DFT results

Tl2MgO4 (space group P4122) was studied in DFT-HSE06, where its E_f equals -1.21 eV per atom.
Within DFT-r2SCAN, trigonal Nb4N3H2 (space group No. 164) is found to have an E_f of -0.90 eV per atom.
tetragonal LiTe (space group No. 132) was studied in DFT-r2SCAN, where its E_f equals -0.73 eV per atom.
Cs2AgBiF6 (space group I4/m) was studied in r²SCAN+rVV10, where its E_f equals -2.52 eV per atom.
Within r²SCAN+U, rhombohedral Ba3Fe4CrO12 (space group No. 146) is found to have an E_f of -2.24 eV per atom.
Within r²SCAN+rVV10, RuCl2F (space group Immm) is found to have an E_f of -1.15 eV per atom.
Within r²SCAN+rVV10, GdAlI (space group P-3m1) is found to have an E_f of -1.02 eV per atom.
cubic thallium(I) orthophosphate (space group No. 225) was studied in r²SCAN+rVV10, where its E_f equals -1.61 eV per atom.
hexagonal Zr4C3N (space group No. 194) was studied in DFT-r2SCAN, where its E_f equals -1.19 eV per atom.
Experiment gives GeSe (Pnma) a formation enthalpy of -50.3 kJ/mol (298.15 K, fluorine combustion calorimetry). Within rev-vdW-DF2, α-GeSe (space group Pnma) is found to have an E_f of -0.23 eV per atom.
trigonal BaInIO6 (space group No. 149) was studied in DFT-PBE, where its E_f equals -1.34 eV per atom.
Within DFT-r2SCAN, orthorhombic Hf2NiN (space group No. 63) is found to have an E_f of -1.12 eV per atom.
As measured, CaB2O4 (Pbcn) has a formation enthalpy of -2027.1 kJ/mol, or -3.0014 eV/atom (298 K). Within DFT-r2SCAN, hexagonal calcium metaborate (space group No. 173) is found to have an E_f of -2.90 eV per atom.
As measured, Te (amorphous) has a formation enthalpy of 2.7 kcal/mol (298 K, amorphous precipitate). Within r²SCAN+D4, trigonal Te (space group P3121) is found to have an E_f of 0.00 eV per atom.
Within DFT-PBEsol, Ni2CoSn (space group Cmcm) is found to have an E_f of -0.10 eV per atom.
Within DFT-r2SCAN, orthorhombic LuThPt2 (space group No. 59) is found to have an E_f of -1.35 eV per atom.
Within DFT-HSE06, trigonal RaBa2Th3O9 (space group No. 164) is found to have an E_f of -3.34 eV per atom.
Experiment gives SiO2 (α) a formation enthalpy of -910.7 kJ/mol, or -3.146 eV/atom (single crystal, 298.15 K, calorimetry). Within r²SCAN+rVV10, monoclinic silicon dioxide (space group No. 14) is found to have an E_f of -3.02 eV per atom.
Ba2CaSeO6 (space group Fm-3m) was studied in DFT-PBE, where its E_f equals -2.14 eV per atom.
Experiment gives InTe (I4/mcm) a formation enthalpy of -17.2 kcal/mol (298 K). Within r²SCAN+rVV10, tetragonal indium monotelluride (space group No. 140) is found to have an E_f of -0.37 eV per atom.
Within DFT-PBE, antifluorite potassium hexabromoosmate(IV) is found to have an E_f of -0.89 eV per atom.
Within r²SCANh, tetragonal SrLa2F8 (space group No. 123) is found to have an E_f of -4.39 eV per atom.
Within DFT-r2SCAN, tetragonal RbAuS2 (space group No. 127) is found to have an E_f of -0.71 eV per atom.
In the lab, HfO2 (phase not stated) shows a formation enthalpy of -1140 kJ/mol (293 K). Within DFT-PBE, anatase HfO2 (space group I41/amd) (no spin) is found to have an E_f of -3.46 eV per atom.
Within DFT-PBE, orthorhombic Ca3Al2Ge2 (space group No. 71) is found to have an E_f of -0.53 eV per atom.
orthorhombic Ta4Nb2Si2B (space group No. 38) was studied in DFT-PBE, where its E_f equals -0.49 eV per atom.
monoclinic Ni4TeO8 (space group No. 12) was studied in r²SCAN+U, where its E_f equals -1.04 eV per atom.
BaNbO2N (space group Pmc21) was studied in DFT-r2SCAN, where its E_f equals -2.55 eV per atom.
Within r²SCAN+rVV10, RbFeVO4 (space group I-4) is found to have an E_f of -2.20 eV per atom.
Within r²SCAN+U, tetragonal strontium cobalt vanadate (space group No. 110) is found to have an E_f of -2.31 eV per atom.
Tl3VI6 (space group R3) was studied in r²SCAN+U+rVV10, where its E_f equals -0.60 eV per atom.
monoclinic Cs4Pu3O12 (space group No. 12) was studied in DFT-r2SCAN, where its E_f equals -2.39 eV per atom.